Calculated properties

We ran PBEsol on the (001) surface of TiPd8 (space group I4/mmm) (7.7 Å film) and found that its surface energy per unit area is 2.02 J/m2.
We ran PBEsol on the (001) surface plane of BeTlBr3 (space group C2/m, #12) (10.8 Å thin film) and found that its surface energy per unit area is 0.03 J/m2.
When the (110) surface plane of ordered Sr0.5Ca0.5O (space group P4/mmm, #123) (7.4 Å thin film) is calculated with r2SCAN, the surface energy per unit area is 0.63 J/m2.
We ran r2SCAN on the (110) surface of InBN2 (space group I-42d) (6.3 Å film) and found that its surface energy per unit area is 1.24 J/m2.
We ran r2SCAN on the (100) surface plane of La4GeSb (space group P21/m, #11) (12.2 Å thin film) and found that its surface energy per unit area is 1.03 J/m2.
We ran PBEsol on the (11-20) surface plane of ordered Ba0.5Sr0.5AgZn (space group P-3m1, #164) (4.6 Å thin film) and found that its surface energy per unit area is 0.73 J/m2.
We ran PBEsol on the (010) surface plane of FeCo5Al6 (space group Cmmm, #65) (12.0 Å thin film) and found that its surface energy per unit area is 2.59 J/m2.
When the (10-10) surface plane of CaHgSn (space group P63mc, #186) (16.6 Å thin film) is calculated with HSE06 (remark: doubtful: it includes the strain energy of another functional's geometry), the surface energy per unit area is 0.94 J/m2.
We ran EAM (force field) on the (110) surface plane of PtPd5Ag4 (space group P4/mmm, #123) (5.9 Å thin film) and found that its surface energy per unit area is 1.39 J/m2.
We ran r2SCAN on the (001) surface of NbAu2 (space group I4/mmm) (6.0 Å film) and found that its surface energy per unit area is 1.22 J/m2.
When the (100) surface plane of LaIrSn3 (space group I4mm, #107) (4.8 Å thin film) is calculated with PBEsol, the surface energy per unit area is 0.87 J/m2.
When the (11-20) surface of SrRhO6At (space group P312) (5.4 Å film) is calculated with SCAN+rVV10, the surface energy per unit area is 0.81 J/m2.